According to DFT-r2SCAN, a Hg-on-Al substitution (Hg_Al) in NiCu5Al2 in Fddd (1 out of 8) has a density of states within about 0.4 eV of the Fermi level of 0.362 states/eV per atom.
According to DFT-PBEsol, Ag substituting for Hg in ThHg3 in P63/mmc (1 in 18) has a density of states within about 0.4 eV of the Fermi level of 0.618 states/eV per atom.
At the GAM level, ZrWN2 in P-6m2 shows a density of states within about 0.4 eV of the Fermi level of 0.401 states/eV per atom.
According to DFT-HSE06, a Nb-on-Sn substitution (Nb_Sn) in D019 Ti3Sn (1 out of 6) has a density of states within about 0.4 eV of the Fermi level of 0.727 states/eV per atom.
At the DFT-r2SCAN level, Ba9Ga4 in I4/m shows a density of states within about 0.4 eV of the Fermi level of 1.080 states/eV per atom.
At the DFT-r2SCAN level, InAlNSb in P3m1 shows a density of states within about 0.4 eV of the Fermi level of 0.188 states/eV per atom.
According to DFT-r2SCAN, an Au-on-Pd substitution (Au_Pd) in SrPdSb in P63/mmc (1 out of 12) has a density of states within about 0.4 eV of the Fermi level of 0.532 states/eV per atom.
At the DFT-HSE06 level, Sr2Au4Ge3As in C222 shows a density of states within about 0.4 eV of the Fermi level of 0.322 states/eV per atom.
At the vdW-DF3-opt1 level, a neutral Ba vacancy defect (Vac_Ba) (11-fold site) in Ba6RhSb2 in P31m (simulation box of 27 atoms) (remark: doubtful: a label or description may not fit the structure that was computed) shows a density of states within about 0.4 eV of the Fermi level of 0.768 states/eV per atom.
According to DFT-r2SCAN, a Na-on-Ca substitution (Na_Ca) in C15 CaPd2 (25% Na doping) has a density of states within about 0.4 eV of the Fermi level of 0.430 states/eV per atom.
According to DFT (LDA), Ti5Si3N in P63/mcm has a density of states within about 0.4 eV of the Fermi level of 0.555 states/eV per atom.
At the DFT-HSE06 level, a neutral Sc vacancy in ScRh2NiB in P4/mmm (30-atom cell) shows a density of states within about 0.4 eV of the Fermi level of 0.480 states/eV per atom.
At the DFT-r2SCAN level, a neutral Ag-on-Cu antisite in Ag8CuIn3 in P3m1 (48-atom cell) (remark: doubtful: the cells may differ in a second way, such as a distortion that only some of them made, so their differences needn't come from the stated change) shows a density of states within about 0.4 eV of the Fermi level of 0.259 states/eV per atom.
According to DFT-r2SCAN, Ca2Ag2CuNi7 in Pm has a density of states within about 0.4 eV of the Fermi level of 0.971 states/eV per atom, a shear modulus (Hill average) of 57.46 GPa, a Young's modulus (Hill average) of 149.9 GPa, an energy of mixing from CaAgCu4 and CaAgNi4 in the F-43m structure of 3.490 meV/atom, a Poisson's ratio (Hill average) of 0.304 and a longitudinal speed of sound in a polycrystal of 5.161 km/s.
According to DFT-HSE06, an In-on-Si substitution (In_Si) (next to 3 Co and 1 Ni) in TaCoNiSi3 in R3m (1 out of 12) has a density of states within about 0.4 eV of the Fermi level of 0.137 states/eV per atom.
According to DFT-r2SCAN, YCo9Si2 in I41/amd has a density of states within about 0.4 eV of the Fermi level of 0.849 states/eV per atom, a spin polarisation near the Fermi level of -49.58 % and a largest spin moment on one atom of 1.585 μB.